First-principles data

With DFT (r2SCAN), we obtain for LaGe₂SbTe₅ (space group P3m1, trigonal) (remark: doubtful: it includes the strain energy of another functional's geometry) a formation energy of -0.5 eV per atom.
With DFT (PBEsol), we obtain for Sn₂Co₃Se₂ (space group R-3m, rhombohedral) a net magnetic moment of 0.1 μB per atom.